Computed values

Task: estimate the DFT (PBEsol) result for TaSiCSn (space group Pmm2) (at 20 GPa).
Answer: atomic volume 14.7 Å^3/atom